amorphous InGaZnO₄ generated with a cooling rate of 270 K/ps, O atom (bonded to 3 In; 3.90 Å from the defect) at interstitial H (charge -1; as H on metal; nearest metals In at 1.8 Å, In at 2.8 Å, Zn at 3.1 Å, Ga at 3.1 Å and Zn at 3.3 Å)
functional: r²SCAN
remark: such values missed their lab check; a learned potential made the glass; usually not the lowest form at this charge
¹⁷O quadrupole coupling C_Q (eQV_zz/h): 3.78 MHz
electric-field-gradient (EFG) asymmetry η: 0.36